{"compound": "monoclinic lithium triniobate", "space_group": "P21/c, monoclinic", "observed": "static permittivity 34", "method": "r²SCAN", "εs": 34.4}
{"compound": "spinel Co2MnS4", "method": "r²SCAN and HSE06", "εs": 10.4}
{"compound": "monoclinic LaVOS2", "space_group": "C2/m, monoclinic", "method": "r²SCAN+U and PBEsol+U", "εs": 19.9}
{"compound": "La2MnZrS6", "space_group": "P21/c", "method": "r²SCAN and HSE06", "εs": 26.0}
{"compound": "rock-salt magnesium selenide", "space_group": "Fm-3m, cubic", "method": "r²SCAN", "εs": 17.2}
{"compound": "rhombohedral Rb2Zr(IO3)6", "space_group": "R-3, rhombohedral", "method": "r²SCAN", "εs": 13.9}
{"compound": "BaSbF7", "space_group": "P-1", "method": "r²SCAN", "εs": 7.7}
{"compound": "monoclinic CuScS2", "space_group": "P2/m, monoclinic", "method": "r²SCAN", "εs": 18.4}
{"compound": "CaRuO4", "space_group": "I41/amd", "method": "r²SCAN and HSE06", "εs": 13.2}
{"compound": "rhombohedral Cd5SeS4", "space_group": "R3m, rhombohedral", "method": "r²SCAN and r²SCAN+rVV10", "εs": 9.1}
{"compound": "Mn3O2F4", "space_group": "P42/mnm", "method": "r²SCAN+U and HSE06", "εs": 8.1}
{"compound": "inverse spinel copper(II) gallate", "space_group": "Imma, orthorhombic", "method": "r²SCAN and HSE06", "εs": 10.4}